Calculated properties

When Rb3Mo2Br9 (space group P63/mmc) is calculated with r2SCAN+rVV10, the net spin moment is 0.00 μ_B/atom. We ran DFT (r2SCAN) on AlZn3Nd4 (space group Im-3m) (remark: 4f moments left out) and found that its net spin moment is 0.00 μ_B/atom.